Calculated properties

| compound | space group | theory | remark | energy of formation [eV per atom] |
|---|---|---|---|---|
| Cs2Li2SeTe | P4mm | PET-MAD-S 1.6 (machine-learned potential) | - | -1.32 |
| Ga2MnSn6 | #189 | HSE06 | not the ground state | 0.14 |
| O4Sc2Zn | #160 | HSE06 | - | -3.04 |
| Be2Si2PBi3 | C2 | r2SCAN-L | - | 0.16 |
| Cd3MnSe4 | #111 | AM05 | doubtful: it includes the strain energy of another functional's geometry | -0.50 |
| B2O4Zn | #15 | vdW-DF2 | - | -2.29 |
| Au2CaGaGe | #107 | PBEsol | - | -0.52 |
| Al2BIr6 | #225 | PET-MAD-S 1.6 (machine-learned potential) | - | -0.46 |
| Ge2HfO8Si | #119 | AM05 | doubtful: it includes the strain energy of another functional's geometry | -2.13 |
| B2NiY | #38 | PBEsol | - | -0.34 |
| FeGa | #221 | LDA | - | -0.19 |
| CaMgTe2 | #123 | vdW-DF3-opt1 | - | -1.29 |
| BaN2Ti | #129 | r2SCAN | - | -1.57 |
| Fe2NbZr | #123 | RPA@PBEsol | doubtful: it includes the strain energy of another functional's geometry | -0.10 |
| Hf2NbO8Y | #82 | r2SCAN | - | -3.57 |
| AlAuSe2 | #15 | rMS-RPBEl | - | -0.47 |